Simulation summary

* hexagonal TiSi2 (titanium disilicide) in P6_222, C40, tension ∥ [10-10], all other σ_ij = 0: RPBE (remark: the same calculation in r2SCAN missed its lab check) ideal tensile strength (first maximum of the true stress) 21.0 GPa
* amorphous In-Zn mixed oxide with a molar In-to-Zn ratio of 1:5, In atom (neighbours O at 2.17, 2.18, 2.18, 2.20, 2.22 and 2.29 Å; nearest metal Zn at 3.15 Å), non-defective cell, melt-quench realization 4: HSE06 ΔSCF on r2SCAN geometries (remark: not checked against measurements; a learned potential made the glass) ΔBE(In 3d) relative to the In mean in the defect-free film -0.27 eV
* Sc substituting for one Si atom at a depth of 3.0 Å in Si-terminated NiSi2(111): rev-vdW-DF2 (remark: this method missed its lab check on pure metals) Sc-for-Si substitution energy vs. solid scandium and silicon -0.92 eV, solute segregation energy (zero at the corresponding site 4.6 Å deep, negative where this site is more stable) -0.27 eV
* HCOOH* decomposition to COOH* and H* on the (321) face of molybdenum carrying 1.8 acetylacetonate groups per square nanometer, 1.67 nm² cell, acac: acetylacetonate: rev-vdW-DF2 (remark: the layer has a lower arrangement that the search missed) length of the breaking C-H bond in the transition state 1.41 Å, imaginary frequency of the transition state (magnitude, rigid slab) 486 cm⁻¹, Bader charge on the adsorbate in the transition state (net) -0.96 e, E_ZPE(TS) − E_ZPE(IS) -0.13 eV
* rock-salt magnesium oxide, Os dopant on a Mg site, charge -1, spin 1/2, about D4h symmetry, nucleus: Mg with 6 O at 1.90 to 2.13 Å, 4.33 Å from the atom with the most spin, mean of 2 alike: HSE06 hybrid DFT (remark: the isotropic part lacks core polarization) isotropic hyperfine constant a(²⁵Mg) -9.78 MHz, ²⁵Mg axial hyperfine parameter b (A∥ = a + 2b) -0.54 MHz
* α-In2Se3-prototype monolayer AlInSe2Te (top to bottom Se-In-Te-Al-Se), polar start, lower cation fourfold and upper cation sixfold coordinated, relaxed: r2SCAN+rVV10 (remark: not checked against measurements; another form is lower than the polar one) E_VBM(Γ) − E_vac (top side) -5.635 eV, conduction band minimum at Γ relative to the top vacuum level -5.286 eV
* O vacancy with added NH near the interface of Al2O3 on cation-terminated In0.5Ga0.5As(001), 0.1 Å into In0.5Ga0.5As from interface 1 (cation-terminated top (001) face of In0.5Ga0.5As, in contact with Al2O3): HSE06 hybrid DFT (remark: one site in one model; shallow levels aren't counted; includes a wider rearrangement of the stack) charge state stable throughout the band gap of In0.5Ga0.5As 0.00 e
* clean Al(111) single-crystal surface, ordered monolayer of the thiol C12H10S (R-SH → RS* + ½ H2, R = biphenyl-4-yl), 2-molecule cell, 4.84 molecules/nm²: BEEF-vdW on rev-vdW-DF2 geometries (remark: this kind of calculation missed its lab check; such changes were mostly too negative; a thicker slab binds a little more weakly) change in work function after coating (Δφ) -0.65 eV
* the aqueous cleavage of the Si-O bond of Si(OSiH3)2(OH)-OH (a cluster model of SiO2) by HF2⁻ with NH4⁺, 3 further explicit waters, etchant at 1 mol/L, its parts already together, associative path: ωB97M-V/C-PCM//B3LYP-D4 (remark: this method missed its lab check) G_rel of the 3rd TS (Si-O bond-breaking step, T = 25 °C, zero at isolated reactants) 36.0 kJ/mol, ΔG of the product complex vs. separated reactants (25 °C) 17.9 kJ/mol
* ZnO (P63mc) with V on 6.25% of the Zn sites (2.6×10²¹ cm⁻³), periodic array of neutral dopants, at the undoped r2SCAN lattice, no spin-orbit coupling: HSE06 on r2SCAN geometries (remark: not checked against measurements; the Fermi level is uncertain) E_F − E_CBM 1.740 eV
* the reaction CH3CH(CH3)O* → CH3C(CH3)O* + H* on Si/Ti-terminated Ti5Si3(0001): r2SCAN+rVV10//rev-vdW-DF2 (remark: not checked against measurements; run without spin, with rev-vdW-DF2's change with spin added; the program warned about an electronic state) ΔE_r (each adsorbed species calculated separately) -0.49 eV
* monoclinic hafnia in P2_1/c, defect pair of an O vacancy and an O vacancy, at O sites with 4 Hf neighbors (average 2.20 Å) and 4 Hf neighbors (average 2.20 Å), spin moment 0 μB in the 0 charge state and 1 μB in the -1 charge state, with the 0 charge state in a metastable structure: r2SCAN + one-dimensional multiphonon theory with HSE06 coupling (remark: other routes probably dominate; such values missed their lab check badly, and real capture can be far faster) σ_n(T = 300 K) for direct multiphonon capture of an electron at a defect of charge 0 4e-18 cm²
* TiN (titanium nitride) in Fm-3m, periodically ordered alloy containing 1 F_N per 8 N lattice sites, neutral Ti8N7F cell of symmetry Fm-3m: r2SCAN meta-GGA (remark: good to about 1 Å³) ΔV per F atom vs. the undoped host 4.2 Å3
* Ga DB backed by three N atoms near the GaN(0001)/Al2SiO5 interface, 0.9 Å into the GaN from interface 1, the Ga face, (0001), of GaN against Al2SiO5, total charge 0, reaction: among the atoms of Ga• + H2, a step that breaks H-H and forms Ga-H: HISS (remark: one path at one site in one model; a more direct path may be much lower; not checked against measurements) forward barrier height 0.61 eV
* vitreous InGaZnO4, one Ar atom, at one cell's bottleneck, in a ring of 3 Ga, 2 In and 5 O atoms, centred 1.79 Å from the nearest atom of the undisturbed glass, closest contact Ar to O 2.47 Å, at the transition state: r2SCAN+rVV10 (remark: a learned potential made the glass; bonds of the glass change; a lower path may be missing) Bader charge on Ar -0.04 e, maximum displacement d_max of any glass atom 1.40 Å, host strain energy 2.66 eV, strain energy remaining after removal of the gas 0.48 eV
* gaseous Mn(OH)(CO)3, name: tricarbonyl(hydroxo)manganese: G0W0@ωB97X-D3(BJ)//ωB97X-D3(BJ) (remark: not checked against measurements) electron binding energy of occupied level 1, numbered downward from the highest with degenerate levels taken together 8.8 eV, electron binding energy of occupied level 2, numbered downward from the highest with degenerate levels taken together 8.9 eV, electron binding energy of occupied level 3, numbered downward from the highest with degenerate levels taken together 11.9 eV, electron binding energy of occupied level 4, numbered downward from the highest with degenerate levels taken together 14.8 eV, electron binding energy of occupied level 5, numbered downward from the highest with degenerate levels taken together 15.9 eV, electron binding energy of occupied level 6, numbered downward from the highest with degenerate levels taken together 16.3 eV